Calculated properties

We ran r2SCAN+rVV10 on Ge(111), with one H on each top Ge atom, after replacing 4.8 H per nm² by Cl (1.25 nm² cell) (remark: from a provisional projection) and found that its baseline mean ICOHP per surviving Ge–Ge back bond, prior to modification, surface Ge that goes on to bond 1 added Cl is -5.29 eV and its average back-bond ICOHP to Ge after surface modification (unbroken bonds, surface Ge with 1 added Cl) is -5.29 eV.